Simulation summary

ωB97M-V/SMD//B3LYP-D4 with 12 explicit outer waters run on aqueous-phase [Pb(C4H5O6)(H2O)3]+, seesaw, singlet, ligand bound by 1 carboxyl O, protonated at alcohol O ×2 and carboxyl O; ligand, in any protonation state: L-tartrate finished: total IAO charge on the outer water molecules = 0.25 e
r2SCAN on HSE06 geometries run on wurtzite AlN (space group P63mc), Ca on Al's site next to Sc on Al's site, charge +1, spin 1, about Cs symmetry finished: total aluminum spin population = -0.01 electrons, total calcium spin population = 0.10 electrons, total nitrogen spin population = 1.91 electrons, total scandium spin population = 0.00 electrons
RPBE run on substitutional Cu on Si sites at the (114)[1-10] symmetric tilt grain boundary of C11b-WSi2, one solute per 0.82 nm² of boundary area (remark: not checked against measurements) finished: minimum segregation energy over all sites, relative to a substitutional site in bulk WSi2 (negative if bound) = -0.75 eV
DFT-HSE06 run on MgO, Ti_Mg–Al_Mg, charge 0, spin 3/2, about C2v symmetry, nucleus: Al with 6 O at 1.91 to 1.99 Å, part of the defect, 3.0 Å from the atom with the most spin finished: quadrupole coupling constant C_Q(²⁷Al) = 2.61 MHz, quadrupolar asymmetry parameter η_Q = 0.60, Voronoi spin population of the atom = 0.013 electrons, s-orbital spin population in the atom's PAW sphere = 0.007 electrons, atomic d spin population ρ_d (PAW sphere) = 0.002 electrons
rev-vdW-DF2//r2SCAN+rVV10 run on (2×1) Si(100) with one hydrogen atom chemisorbed on each atom of the surface dimers, etch step Br2(g) → Br (on a further Si and a further Si) + Br (on a further Si), with the surface's Si-Si parted (the first reaction of Br2 near the Si-Si back bond of (*Si)2SiBr2; once the site has reacted with 1 HBr), simulation box with 1.18 nm² in-plane area (remark: not checked against measurements) finished: energy of adsorption before reaction (negative = favourable) = -0.45 eV, E(product) − E(separated reactants) = -0.61 eV
RPBE ΔSCF on r2SCAN+rVV10 geometries run on clean NiSi(010) (Pnma setting, b the shortest axis), Sn atom (in C6H18N3Sn; bonded to 3 N, and to Ni of the surface) of reacted Sn(NMe2)4 (split into C6H18N3Sn (on Ni and Si) and C2H6N (on Si)), areal coverage of 0.44 per square nanometer (remark: not checked against measurements; the thin slab distorts; the surface is metastable, as it has a lower form; other products may be lower) finished: core-level Sn 3d5/2 binding-energy shift (relative to Sn bonded to 4 N in gaseous Sn(NMe2)4, after adding the adsorbate-free surface's work function) = -0.77 eV
optB88-vdW//rev-vdW-DF2 run on reaction SiH3Cl* → SiH3* + Cl* on Si-terminated NbSi2(10-12) precovered with 7.8 CH3 per nm², slab area 1.53 × 10⁻¹⁴ cm² per cell (remark: not checked against measurements; the surface itself rearranges; the layer rearranges into a higher form than its reference, and a lower one may exist; may include a further rebuilding of the surface) finished: ΔE of reaction with adsorbates at infinite separation = -0.56 eV
r2SCAN on HSE06 geometries run on α-Al2O3 (space group R-3c), Hf on Al's site next to Si on Al's site, charge -1, spin 1/2, about C3 symmetry, nucleus: O with 4 Al at 1.86 to 1.98 Å, 3.0 Å from the atom with the most spin, mean of 3 alike (remark: this charge is never the stable one; in a test radical the isotropic part was over 25% off the all-electron value) finished: Fermi contact hyperfine coupling a_iso of ¹⁷O = -35.9 MHz, anisotropic ¹⁷O hyperfine coupling constant b (A∥ = a + 2b) = -3.76 MHz
DFT-r2SCAN run on InP, P_In–Mg_In, charge 0, C1 symmetry, local vibrational mode: the 5th highest of 12 found about its light atoms, mostly of atoms other than the defect's P and Mg, in a phonon gap (remark: its lab check passed, but had no case like this; further local modes may be missing) finished: ²⁴Mg → ²⁶Mg isotope shift of the harmonic frequency (defect Mg atom substituted) = -0.4 cm⁻¹
ωB97M-V/C-PCM//B3LYP-D4 run on the aqueous cleavage of the Si-Si bond of SiH2-Si on an edge of a ten-atom cage cut from silicon and capped with H, as on a (100) face (a cluster model of silicon) by NH2O⁻, 3 further explicit waters, etchant at 1 mol/L, associative path (remark: this method missed its lab check) finished: ΔG(TS4) vs. separated reactants (H transfer, 25 °C) = 44.3 kJ mol⁻¹, free energy of the product complex with respect to the isolated reactants at 25 °C = -54.0 kJ mol⁻¹
harmonic transition-state theory on RPBE//rev-vdW-DF2 run on surface reaction CH3OH(ads) → CH2OH(ads) + H(ads) on Ir(211) precovered with 1.6 ethylcyclopentadienyl groups per nm², slab area 1.82 × 10⁻¹⁴ cm² per cell (remark: the barrier may be too high, as the path starts above the reactants' lowest state) finished: decadic logarithm of the forward rate coefficient in s⁻¹ at 200 °C = 8.2, decadic logarithm of the forward rate coefficient in s⁻¹ at 300 °C = 8.9, decadic logarithm of the forward rate coefficient in s⁻¹ at 400 °C = 9.5, base-10 logarithm of the per-site reverse rate constant in s⁻¹ at 300 °C and unit coverages = 3.4
DFT-r2SCAN run on Mg at the (20-21)[1-210] symmetric tilt grain boundary in hcp Ru, dopant on Ru site, 1.39 dopant atoms/nm² finished: smallest distance between an magnesium atom and any ruthenium atom = 2.72 Å, net Bader charge of the Mg solute atom = 1.59 e, additional expansion perpendicular to the boundary plane vs. the clean boundary = 0.03 Å
DFT-r2SCAN run on polar orthorhombic (Pca21) Hf0.5Zr0.5O2 with Ca on 6.25% of the cation sites and compensating vacancies on 3.12% of the O sites, clamped to the polar phase's (111) plane at +2% biaxial strain, in its own lowest orientation, one quasi-random Hf15Zr15Ca2O62 cell (remark: not checked against measurements) finished: theoretical energy band gap (counting any defect levels) = 4.05 eV
HSE06-D3(BJ)//r2SCAN+rVV10 run on amorphous-phase ZrF4, reaction Zr(NH3)* + 4 F* → Zr vacancy + ZrF4(NH3)(g) at a top Zr atom (originally bonded to 6 F), periodic surface cell, 1.39 nm² in area (remark: not checked against measurements; one site of one small amorphous model) finished: desorption energy of the volatile etch product = 3.30 eV
r2SCAN molecular dynamics run on clean Mo(110) surface, one impact of a neutral 50 eV Ar atom, θ_i = 0° from the normal, aim point 0.1 Å off the center of the widest top-layer gap, impact parameter b = 1.56 Å (top Mo) and 1.72 Å (top Mo), T_slab = 0 K, depth = 0 at the topmost host atom, positive downward (remark: one trajectory, not a mean) finished: E_k(slab) after 0.8 fs = 0.00 eV, E_k(slab) after 5 fs = 0.00 eV, E_k(slab) after 9.2 fs = 0.00 eV, E_k(slab) after 13.4 fs = 0.00 eV, E_k(slab) after 17.7 fs = 0.04 eV, E_k(slab) after 22.4 fs = 0.67 eV
PBEsol on r2SCAN geometries run on Zr (space group P63/mmc, #194), Mn diffusion via vacancies, substitutional on the Zr site, paired with V_Zr (remark: not checked against measurements) finished: migration barrier within the (001) plane = 0.90 eV, upper bound on the migration barrier for three-dimensional diffusion = 0.95 eV, maximum saddle-point energy of the dopant-moving jumps, with the lowest dopant–vacancy pair as zero = 0.90 eV, E_b(solute–vacancy), with E_b > 0 for attraction = -0.01 eV
DFT-r2SCAN run on Ga-Zn-O in the amorphous phase (Ga:Zn at. ratio 1:5), Zn atom (bonded to 4 O; 3.98 Å from the defect) at an O vacancy holding two H (charge 0; as two H on metals; the missing O was bonded to 1 Ga and 3 Zn; nearest metals Zn at 1.6 Å, Ga at 2.0 Å, Zn at 2.2 Å, Zn at 2.3 Å and Ga at 3.3 Å) (remark: not checked against measurements; a learned potential made the glass; with the core hole its sign may differ) finished: Zn 1s binding energy shift without final-state effects, relative to the Zn average in the defect-free film = -0.05 eV, initial-state Zn 1s core-level binding energy shift relative to the same atom in the defect-free structure = -0.18 eV
HISS run on undercoordinated Ge atom (three bonds to Si, one dangling bond) near the boundary between SiO2 and the (001) surface of relaxed Si0.75Ge0.25, 0.5 Å into the Si0.75Ge0.25 from interface 2, total charge 0, reaction: Ge• + H2O → Ge-OH + H (remark: one path at one site in one model; the released atom ends up bonded, not free; an end point may not be fully relaxed; the path dips below its start; the reactants have a lower arrangement; not checked against measurements) finished: E_IS − E(DB⁰) − E(H2O, gas) = 0.16 eV
DFT-r2SCAN run on amorphous phase of In-Ga-Zn-O with 2:3:1 cation stoichiometry, O atom (bonded to 2 Ga and 1 Zn; 3.11 Å from the defect) at interstitial H (charge +1; as a hydroxyl; nearest metals Ga at 2.4 Å, In at 2.5 Å, Ga at 2.5 Å, Ga at 2.8 Å and Ga at 3.0 Å) (remark: such values missed their lab check; a learned potential made the glass; includes a lasting rearrangement of the glass) finished: NQCC C_Q for ¹⁷O = 3.88 MHz, η_Q = 0.71
LAK on r2SCAN geometries run on ZnTe (F-43m) with As on 1.56% of the Te sites (2.8×10²⁰ cm⁻³), periodic array of neutral dopants, at the undoped r2SCAN+rVV10 lattice, no spin-orbit coupling (remark: not checked against measurements) finished: energy separation of the L valley from the lowest conduction band minimum in the undoped crystal = 0.255 eV, L-valley energy relative to the conduction band edge (doped minus undoped) = 0.009 eV
RPBE-D3//r2SCAN+rVV10 run on aniline adsorbed on bare tetragonal SrTiO3(001), TiO2-ended, intact molecule, surface coverage 0.83 nm^-2 (remark: the real surface's reconstruction is left out) finished: E_ads (negative for stable adsorption) = -1.35 eV
HSE06 on r2SCAN geometries run on amorphous phase of In-Ga-Zn-O with 3:2:1 cation stoichiometry, In atom (neighbours O at 2.07, 2.13, 2.18, 2.21, 2.26 and 2.31 Å; nearest metal In at 2.96 Å; 2.97 Å from the defect) at interstitial H (charge +1; as a hydroxyl; nearest metals In at 2.6 Å, In at 2.7 Å, In at 2.7 Å, Ga at 2.8 Å and In at 3.0 Å) (remark: such values missed their lab check, which had only other elements; a learned potential made the glass) finished: C_Q (e²qQ/h) of ¹¹⁵In = 113 MHz, η_Q = 0.66
ωB97M-V/SMD//B3LYP-D4 run on cleavage of the Si–C bond in SiF3-CH3, a molecular model of low-k organosilicate glass, by the F⁻ ion in water, microsolvated by 6 extra waters, 1 mol/L etchant, associative route (remark: this method missed its lab check) finished: overall free-energy barrier ΔG‡ (25 °C, largest climb from the reactants or any earlier minimum) = 123.3 kJ mol⁻¹, log10 of the Eyring rate constant per bond (s⁻¹) at 25 °C and 1 M etchant = -8.8, dilute-limit log k at 25 °C (k = second-order Eyring rate constant per bond in M⁻¹ s⁻¹) = -7.1
DFT-HSE06 run on interstitial H near the interface of ZrO2/SiO2 on Si(001), 1.0 Å into the amorphous ZrO2 from interface 3, the second interface of SiO2 with ZrO2, bonded to 1 O at charge +1, bonded to 2 Zr at charge -1 (remark: one site in one model; not converged with the cell's size; its depth differs with its charge; this method missed its lab check; includes rebonding) finished: offset ΔQ of the potential energy minima in the configuration coordinate diagram, +1/-1 = 10.3 amu^½ Å
DFT-HSE06 run on polar orthorhombic (Pca21) HfO2 with Sc on 12.5% of the cation sites and Mo on 6.25% of the cation sites, stress-free, one quasi-random Hf26Sc4Mo2O64 cell (remark: not checked against measurements) finished: bulk modulus (Voigt–Reuss–Hill average) = 171 GPa, Hill shear modulus, G_H = 99 GPa
r2SCAN+rVV10 run on tetragonal BaTiO3(001) thin film (space group P4mm) with platinum (001) top and bottom electrodes shorted together, 17 cation planes thick, ending in BaO, fcc Pt strained to fit the film, abrupt single-domain model, with Ca in place of all the outermost cations at its top interface, polarized away from the top interface, reached by spontaneous reversal from the opposite polarity, at the interface that the polarization points away from (remark: not checked against measurements) finished: interfacial separation (outermost film cations to first electrode plane) = 2.65 Å, rumpling of the electrode's first atomic plane = 0.33 Å, Q_Bader/A of the electrode's nearer half = -0.08 e/nm², ⟨q_Bader⟩ of the film's outermost O atoms = -1.15 e, z(outermost O) − z(outermost cations) in the film (z pointing outward) = 0.47 Å
DFT-PBEsol run on c-BAs, diffusion of the Ge_B-V_B complex, path: the lowest for long-range travel, charge -2 (remark: not checked against measurements) finished: lowest eigenvalue of the saddle-point elastic dipole tensor relative to the orientation-averaged ground state (positive for lattice expansion) = -3.3 eV, intermediate principal component of the activation elastic dipole, saddle point minus orientation-averaged ground state (positive if it expands the crystal) = 1.4 eV, maximum eigenvalue of the elastic dipole difference P_saddle − ⟨P_gs⟩, with ⟨ ⟩ the average over orientations (positive = expansive) = 8.4 eV
DFT (LDA) run on polar orthorhombic HfO2 (space group Pca2_1) with 3.12% of the cations replaced by Ba and 3.12% by W, stress-free, one Hf30BaWO64 SQS, monodomain, 1 = long axis, 3 = polarization direction with fluorite as the nonpolar reference (remark: not checked against measurements) finished: e33 piezoelectric coefficient = -1.69 C/m², e31 piezoelectric coefficient = -1.77 C/m², e32 piezoelectric coefficient = -1.39 C/m², e15 piezoelectric coefficient = -0.18 C/m², e24 piezoelectric coefficient = 0.77 C/m²
optB86b-vdW on r2SCAN geometries run on TaN (space group P-62m), Cr migration by the vacancy mechanism, on Ta's site, paired with a vacancy of Ta (remark: the same calculation in r2SCAN missed its lab check; may not be converged with the cell's size) finished: diffusion activation energy at constant vacancy concentration = 4.28 eV
HISS + one-dimensional multiphonon theory with HSE06 coupling run on anatase TiO2 (space group I41/amd, #141), point defect V_Ti, spin magnetic moments of 1 and 0 μB in charge states -1 and -2, respectively, metastable in charge state -1 (remark: one charge is never the lowest (negative U); the host also self-traps holes; from an extrapolated curve; near or past the s-wave limit, so it only shows fast capture; such values missed their lab check badly, and real capture can be far faster) finished: σ_p (direct multiphonon, 300 K, q = -2) = 2.5e-14 cm²
PBEsol on r2SCAN geometries run on MoSi2 (space group I4/mmm, #139), Ca diffusion via vacancies, substitutional on the Si site, paired with V_Si (remark: the same calculation in r2SCAN missed its lab check; may not be converged with the cell's size) finished: diffusion activation energy at constant vacancy concentration = 0.30 eV
LAK on r2SCAN geometries run on amorphous Ga-Zn oxide (Ga:Zn = 1:2), O atom (bonded to 1 Ga and 2 Zn; 3.27 Å from the defect) at an O vacancy holding one H (charge -1; as H on metal; the missing O was bonded to 1 Ga and 2 Zn; nearest metals Zn at 1.4 Å, Ga at 1.6 Å, Zn at 2.3 Å, Zn at 3.2 Å and Zn at 3.3 Å) (remark: such values missed their lab check; a learned potential made the glass; metals trap two of the electrons, and in HSE06 such forms are almost never as stable as charge +1) finished: NQCC C_Q for ¹⁷O = 2.64 MHz